{"formula": "interstitially incorporated Ni in amorphous GeO2", "case": "EF at midgap", "xc": "PBEsol on r²SCAN geometries", "remark": "not checked against measurements; a learned potential made the glass", "energetically favored charge state [e]": 1}